[r2SCAN+rVV10] BaBeSe₂ (space group C2/c): atomic volume = 25.2 Å³ per atom